First-principles data

Ti2HfMoC4 [C2/m], on the lattice of Ti2VMoC4; DFT-PBEsol; near-Fermi-level density of states (DOS, window half-width ≈ 0.2 eV) 0.301 states/eV per atom; VRH shear modulus G 246.8 GPa; Hill-averaged Young's modulus 613.1 GPa; Poisson's ratio (Hill) 0.242; polycrystalline P-wave velocity 8.966 km s⁻¹; transverse acoustic velocity vT in polycrystalline form 5.231 km s⁻¹
SnBeS2 [R-3m, #166], under 1.5 GPa; r²SCAN+rVV10; near-Fermi-level density of states (DOS, window half-width ≈ 0.2 eV) 0.147 states/eV per atom
Si5Ge3C2 [Cm, #8], under 3 GPa; SOGGA; near-Fermi-level density of states (DOS, window half-width ≈ 0.2 eV) 0.076 states/eV per atom
Ti3AlC [Pm-3m]; rSCAN; near-Fermi-level density of states (DOS, window half-width ≈ 0.2 eV) 0.571 states/eV per atom
ScHfN [P-6m2, #187], under 10 GPa; SCAN+rVV10; near-Fermi-level density of states (DOS, window half-width ≈ 0.2 eV) 0.327 states/eV per atom
rocksalt GaTe, under 2 GPa; SCAN; near-Fermi-level density of states (DOS, window half-width ≈ 0.2 eV) 0.353 states/eV per atom; mean magnitude of the group velocity on the Fermi surface 12.82 10⁵ m/s
GeSi4C [Imm2, #44], uniaxial strain ε = +2.4% along [010]; r²SCAN+rVV10; near-Fermi-level density of states (DOS, window half-width ≈ 0.2 eV) 0.017 states/eV per atom
Sr2CaTl2As4 [C2/m, #12]; DFT-PBEsol; near-Fermi-level density of states (DOS, window half-width ≈ 0.2 eV) 0.124 states/eV per atom
Mn2CoPd [P4/mmm, #123]; DFT-r2SCAN; near-Fermi-level density of states (DOS, window half-width ≈ 0.2 eV) 0.605 states/eV per atom; spin polarization near EF -50.65 %; maximum spin magnetic moment on a single atom 3.760 μ_B
Mo3PtB4 [Pmmm, #47], uniaxial strain ε = +1% along [100]; DFT-r2SCAN; near-Fermi-level density of states (DOS, window half-width ≈ 0.2 eV) 0.455 states/eV per atom; energy relative to the unstrained structure 0.875 meV atom⁻¹; axial stress under uniaxial loading (tensile positive) 2.892 GPa
Ga2B2As3Sb [P3m1, #156], +2% equibiaxial strain in (10-10); PBEsol+D3(BJ); near-Fermi-level density of states (DOS, window half-width ≈ 0.2 eV) 0.201 states/eV per atom
AgPtAu6 [I4/mmm, #139], at the lattice parameters of MgPtAu6; r²SCAN+rVV10; near-Fermi-level density of states (DOS, window half-width ≈ 0.2 eV) 0.335 states/eV per atom